Calculated properties

AgCoF5 in C2/m; r2SCAN+U; electron density of states mass: 7.7 m_e; effective density of conduction states at 300 K: 5.3e+20 per cm³; distance to the next conduction band of its spin: 0.71 eV; hole mass: 2.3 m_e; hole density of states mass: 3.6 m_e; effective density of valence states at 300 K: 1.7e+20 per cm³
AgPd2O3 in P-3m1; r2SCAN; electron density of states mass: 1.9 m_e; effective density of conduction states at 300 K: 6.4e+19 per cm³; distance to the next conduction band: 0.54 eV; hole mass: 1.6 m_e; hole density of states mass: 4.5 m_e; effective density of valence states at 300 K: 2.4e+20 per cm³
Tm4O4(BO3)Cl in P2_1/c; r2SCAN; electron density of states mass: 6.8 m_e; effective density of conduction states at 300 K: 4.4e+20 per cm³; distance to the next conduction band: 0.00 eV; hole mass: 7.1 m_e; hole density of states mass: 5.8 m_e; effective density of valence states at 300 K: 3.5e+20 per cm³
Cs3AuH4 in Imm2; r2SCAN+rVV10; electron density of states mass: 1.1 m_e; effective density of conduction states at 300 K: 2.8e+19 per cm³; distance to the next conduction band: 0.18 eV; hole mass: 1.3 m_e; hole density of states mass: 2.7 m_e; effective density of valence states at 300 K: 1.1e+20 per cm³
Fr2Te in Fm-3m; r2SCAN+rVV10; electron density of states mass: 0.28 m_e; effective density of conduction states at 300 K: 3.7e+18 per cm³; distance to the next conduction band: 1.96 eV; hole mass: 2.3 m_e; hole density of states mass: 8.8 m_e; effective density of valence states at 300 K: 6.6e+20 per cm³
cadmium selenide in Pmmn; r2SCAN+rVV10; electron density of states mass: 0.14 m_e; effective density of conduction states at 300 K: 1.3e+18 per cm³; distance to the next conduction band: 1.64 eV; hole mass: 0.59 m_e; hole density of states mass: 0.90 m_e; effective density of valence states at 300 K: 2.1e+19 per cm³; vs expt.: CdSe (P63mc): hole mass = 0.6 m_e (density-of-states)
Fe2VBr8 in C2/m; r2SCAN+U+rVV10; electron density of states mass: 10 m_e; effective density of conduction states at 300 K: 8.5e+20 per cm³; distance to the next conduction band of its spin: 0.02 eV; hole mass: 5.6 m_e; hole density of states mass: 5.1 m_e; effective density of valence states at 300 K: 2.9e+20 per cm³
Li2Fe3(P2O7)2 in P2_1/c; r2SCAN+U; electron density of states mass: 18 m_e; effective density of conduction states at 300 K: 1.9e+21 per cm³; distance to the next conduction band of its spin: 0.21 eV; hole mass: 41 m_e; hole density of states mass: 19 m_e; effective density of valence states at 300 K: 2.1e+21 per cm³
K2Hg2Te2S in C2/m; r2SCAN+rVV10; electron density of states mass: 0.62 m_e; effective density of conduction states at 300 K: 1.2e+19 per cm³; distance to the next conduction band: 1.66 eV; hole mass: 0.77 m_e; hole density of states mass: 2.3 m_e; effective density of valence states at 300 K: 8.6e+19 per cm³
Mg2ZnSb2 in P3m1; r2SCAN; electron density of states mass: 0.64 m_e; effective density of conduction states at 300 K: 1.3e+19 per cm³; distance to the next conduction band: 1.50 eV; hole mass: 0.70 m_e; hole density of states mass: 1.9 m_e; effective density of valence states at 300 K: 6.5e+19 per cm³
Sr2Cu2NpSe5 in C2/m; r2SCAN+rVV10; electron density of states mass: 3.7 m_e; effective density of conduction states at 300 K: 1.8e+20 per cm³; distance to the next conduction band of its spin: 0.05 eV; hole mass: 1.3 m_e; hole density of states mass: 1.9 m_e; effective density of valence states at 300 K: 6.5e+19 per cm³
BiCdS2Cl in Pnma; r2SCAN; electron density of states mass: 0.79 m_e; effective density of conduction states at 300 K: 1.8e+19 per cm³; distance to the next conduction band: 0.00 eV; hole mass: 2.4 m_e; hole density of states mass: 3.4 m_e; effective density of valence states at 300 K: 1.6e+20 per cm³
CsNa2TlI4 in P2/m; r2SCAN+rVV10; electron density of states mass: 0.76 m_e; effective density of conduction states at 300 K: 1.6e+19 per cm³; distance to the next conduction band: 0.45 eV; hole mass: 1.4 m_e; hole density of states mass: 3.4 m_e; effective density of valence states at 300 K: 1.6e+20 per cm³
silicon dioxide in P2_1/c; r2SCAN; electron density of states mass: 0.54 m_e; effective density of conduction states at 300 K: 9.9e+18 per cm³; distance to the next conduction band: 2.21 eV; hole mass: 3.7 m_e; hole density of states mass: 3.4 m_e; effective density of valence states at 300 K: 1.6e+20 per cm³
Na3GaAs2 in Ibam; r2SCAN+rVV10; electron density of states mass: 0.91 m_e; effective density of conduction states at 300 K: 2.2e+19 per cm³; distance to the next conduction band: 0.59 eV; hole mass: 1.2 m_e; hole density of states mass: 2.8 m_e; effective density of valence states at 300 K: 1.2e+20 per cm³
Cs2AgMnS4 in Fddd; r2SCAN+rVV10; electron density of states mass: 4.1 m_e; effective density of conduction states at 300 K: 2e+20 per cm³; distance to the next conduction band of its spin: 0.01 eV; hole mass: 1.8 m_e; hole density of states mass: 5.0 m_e; effective density of valence states at 300 K: 2.8e+20 per cm³
Na2TbAcSe4 in P2/m; r2SCAN+rVV10; electron density of states mass: 0.66 m_e; effective density of conduction states at 300 K: 1.4e+19 per cm³; distance to the next conduction band: 0.13 eV; hole mass: 1.3 m_e; hole density of states mass: 3.7 m_e; effective density of valence states at 300 K: 1.8e+20 per cm³
Cs3Ce2US6 in C2/m; r2SCAN+rVV10; electron density of states mass: 0.76 m_e; effective density of conduction states at 300 K: 1.7e+19 per cm³; distance to the next conduction band of its spin: 0.30 eV; distance to the conduction bottom of the other spin: 0.20 eV; hole mass: 47 m_e; hole density of states mass: 16 m_e
GaPaSnO6 in P-31c; r2SCAN; electron density of states mass: 29 m_e; effective density of conduction states at 300 K: 3.9e+21 per cm³; distance to the next conduction band: 0.00 eV; hole mass: 1.7 m_e; hole density of states mass: 7.2 m_e; effective density of valence states at 300 K: 4.8e+20 per cm³
Rb2PbPuBr8 in P2/m; r2SCAN+rVV10; electron density of states mass: 9.8 m_e; effective density of conduction states at 300 K: 7.6e+20 per cm³; distance to the next conduction band of its spin: 0.13 eV; distance to the conduction bottom of the other spin: 1.22 eV; hole mass: 3.7 m_e; hole density of states mass: 4.5 m_e
rhombohedral Gd6UO12; r2SCAN; electron density of states mass: 22 m_e; effective density of conduction states at 300 K: 2.5e+21 per cm³; distance to the next conduction band of its spin: 0.71 eV; hole mass: 5.1 m_e; hole density of states mass: 17 m_e; effective density of valence states at 300 K: 1.7e+21 per cm³
Li2CaNpF8 in C2; r2SCAN; electron density of states mass: 32 m_e; effective density of conduction states at 300 K: 4.5e+21 per cm³; distance to the next conduction band of its spin: 0.16 eV; hole density of states mass: 32 m_e; effective density of valence states at 300 K: 4.6e+21 per cm³; distance to the next valence band of its spin: 0.05 eV
FeMoCl6 in P-31c; r2SCAN+U+rVV10; electron density of states mass: 28 m_e; effective density of conduction states at 300 K: 3.7e+21 per cm³; distance to the next conduction band of its spin: 0.00 eV; hole mass: 14 m_e; hole density of states mass: 15 m_e; effective density of valence states at 300 K: 1.4e+21 per cm³
Nb3SBr4Cl3 in P3m1; r2SCAN+rVV10; electron density of states mass: 6.2 m_e; effective density of conduction states at 300 K: 3.9e+20 per cm³; distance to the next conduction band: 0.69 eV; hole mass: 8.5 m_e; hole density of states mass: 12 m_e; effective density of valence states at 300 K: 1.1e+21 per cm³